| compound | space group | case | method | remark | ²⁹Si A-tensor principal component of least magnitude [MHz] | intermediate-magnitude principal value of the ²⁹Si hyperfine tensor [MHz] | ²⁹Si principal hyperfine coupling constant of largest magnitude [MHz] |
|---|---|---|---|---|---|---|---|
| elemental silicon | - | substitutional zinc impurity, charge -1, spin 1/2, about Cs symmetry, nucleus: Si with 4 Si at 2.36 Å, 7.73 Å from the atom with the most spin, mean of 2 alike | HSE06 | the isotropic part lacks core polarization | -3.58 | -3.84 | -8.87 |
| α-quartz silicon(IV) oxide | P3221 | hydrogen–hafnium defect pair (H_i–Hf_Si), charge 0, spin 1/2, about C1 symmetry, nucleus: Si with 4 O at 1.60 to 1.62 Å, 3.7 Å from the atom with the most spin | HSE06 | this charge is never the stable one; the isotropic part lacks core polarization | -5.12 | -5.44 | -7.79 |
| 4H-carborundum | P63mc | silicon self-interstitial, 4H polytype, charge +3, spin 1/2, about C3v symmetry, nucleus: Si with 4 C at 1.83 to 2.06 Å and 1 Si at 2.36 Å, 2.36 Å from the atom with the most spin, mean of 3 alike | HSE06 | this charge is never the stable one; the isotropic part lacks core polarization | -48.0 | -49.2 | -49.5 |
| β-trisilicon tetranitride | P63/m | carbon–carbon defect pair (C_Si–C_Si), charge +1, spin 1/2, about Cs symmetry, nucleus: Si with 4 N at 1.71 to 1.77 Å, 3.95 Å from the atom with the most spin, mean of 2 alike | HSE06 | the isotropic part lacks core polarization | -2.39 | -2.51 | -4.77 |
| disilicon dinitride oxide | Cmc21 | titanium replacing silicon, charge -2, spin 1, about C1 symmetry, nucleus: Si with 1 O at 1.64 Å and 3 N at 1.65 to 1.75 Å, 3.07 Å from the atom with the most spin | HSE06 | this charge is never the stable one; the ground state is unsure; the isotropic part lacks core polarization | -22.6 | -23.1 | -25.3 |